Crystal & Space group & Functional & Remark & Result \\
\hline
Nd2Xe5F46As6 & No. 12 & r²SCAN+rVV10 & - & energy separation between the two highest valence bands 0.01 eV \\
AcPuN2I & P21/m & r²SCAN+rVV10 & - & V/N 25.1 Å^3/atom \\
AgGd2Si3 & No. 44 & DFT-r2SCAN & - & main component Vzz of the EFG tensor at Ag 8.04 ×10²¹ V/m²; Ag-site field-gradient asymmetry parameter 0.31 \\
VNi12Sn3 & P4/mmm & DFT-r2SCAN & - & reflectance at 450 nm 57 %; reflectance at 550 nm 66 %; reflectance at 633 nm 67 %; reflectance at 650 nm 68 % \\
Au2Ba4O & No. 11 & DFT-r2SCAN & elastically unstable & elastic constant C44 9.3 GPa; elastic constant C55 13.8 GPa; elastic constant C66 -1.1 GPa; elastic constant C15 -6.0 GPa; elastic constant C25 -0.9 GPa; elastic constant C35 0.5 GPa \\
CrSO4 & No. 63 & r²SCAN+U & - & energy above the convex hull 150 meV/atom; mass per unit volume 3.40 g/cm³ \\
Ga2PdZr & No. 63 & DFT-r2SCAN & - & main component Vzz of the EFG tensor at Zr -0.85 ×10²¹ V/m²; Zr-site field-gradient asymmetry parameter 0.57; magnitude of CQ(Zr) 3.64 MHz; highest zero-field quadrupole resonance frequency of the Zr nuclei 1.03 MHz; main component Vzz of the EFG tensor at Pd 4.83 ×10²¹ V/m²; Pd-site field-gradient asymmetry parameter 0.23 \\
VCaF6 & No. 12 & r²SCAN+U shifted to the HSE06 gap & - & RI (long-wavelength limit) 1.48; electronic part of the relative permittivity (εel) 2.18; optical constant n at 589 nm 1.49; birefringence in the long-wavelength limit 0.016; optical anisotropy Δn (589 nm) 0.016; Abbe number 40 \\
Pt3RhZr2Si4 & No. 115 & DFT-r2SCAN & - & interband part of Im ε(ω) at a photon energy of 0.5 eV 15; interband part of Im ε(ω) at a photon energy of 0.75 eV 24; interband part of Im ε(ω) at a photon energy of 1 eV 22; interband part of Im ε(ω) at a photon energy of 1.25 eV 25; interband part of Im ε(ω) at a photon energy of 1.5 eV 28; interband part of Im ε(ω) at a photon energy of 2 eV 24 \\
Pd5Te8Se2 & No. 8 & r²SCAN+rVV10 & - & Drude plasma frequency 4.41 eV; r.m.s. Fermi speed 6.31 ×10⁵ m/s; electrical resistivity times electron MFP 17.3 ×10⁻¹⁶ Ω m²; minimum plasma energy ħω_p 4.03 eV; maximum plasma energy ħω_p 4.75 eV; figure of merit ρλ along the optimal transport axis 15.6 ×10⁻¹⁶ Ω m² \\
CeLiBr5 & No. 15 & r²SCAN+rVV10 & - & DOS effective mass md* of the conduction band 50 m_e; Nc at room temperature 8.8e+21 cm⁻³; gap to the next-higher conduction band 0.00 eV; valence-band hole effective mass 4.3 m_e; valence-band density-of-states effective mass 7.0 m_e; effective density of states in the valence band at room temperature 4.7e+20 cm⁻³ \\
HgAg2SI2 & No. 36 & r²SCAN+rVV10 & - & ⟨V_Bader⟩(Ag) 24.1 Å³; ⟨V_Bader⟩(Hg) 25.4 Å³; ⟨V_Bader⟩(S) 25.1 Å³; ⟨V_Bader⟩(I) 42.5 Å³ \\
CuSeF & No. 31 & DFT-r2SCAN & - & dip position in the reflection spectrum 540 nm; reflectance at the dip minimum 45 % \\
PdMg3Sc4 & No. 123 & DFT-r2SCAN & - & volume scaling exponent of the magnetic moment 2.04; bulk modulus 57.8 GPa \\
Ir2Ni5Co & No. 55 & DFT-r2SCAN & - & μ_0M_s 0.98 T; spin polarization at EF -44 % \\
Ba3ScP3 & P21/c & r²SCAN+rVV10 & - & electron band mass 1.40 m_e \\